Compound; Space group; System; Functional; Remark; Result
Al3GaIn2N6; Pm, No. 6; neutral N self-interstitial, 24-atom cell; PBEsol+D3; -; "cell spin magnetic moment 1 Bohr magnetons; maximum local spin moment 0.537 Bohr magnetons"
Nb3Ta10; P-1, No. 2; (010) surface plane, 16.2 Å film; SG4; -; DOS within ~0.2 eV of EF 1.330 states/eV per atom
In4P2AsSb; Pmm2, No. 25; P-site Ge (site 3 of 3), 1 in 8; vdW-DF2; doubtful; "cell spin magnetic moment 0.064 Bohr magnetons; maximum local spin moment 0.013 Bohr magnetons"
Rh5NiAl4; P4/mmm; (110) surface, 8.4 Å film; DFT (PBEsol); -; "DOS within ~0.2 eV of EF 0.761 states/eV per atom; degree of spin polarisation around EF -15.13 %; maximum local spin moment 0.758 Bohr magnetons"
Cu2Ni3Ru2; R3m, No. 160; (11-20) surface plane, 6.4 Å film; DFT (r2SCAN); -; total magnetic moment per atom 0.32 μ_B/atom
GaInSTe; -; ultrathin sheet; HISS; doubtful; electron affinity (EA) 4.68 eV
Sn2Ni4YLa; P-6m2, No. 187; -; hybrid DFT (HSE06); -; DOS within ~0.4 eV of EF 0.482 states/eV per atom
InNiCoSb; Pmma, No. 51; neutral antisite In on the Sb sublattice, 32-atom cell, from the pure elements; DFT (r2SCAN); doubtful: it includes the strain energy of another functional's geometry; ΔEf 0.52 eV